Within PBEsol, CoIr [P4/mmm] (remark: doubtful: it includes the strain energy of another functional's geometry) is found to have a mixing enthalpy (reference states: Ir and Co, both in space group Fm3̄m) of 18.28 meV/atom.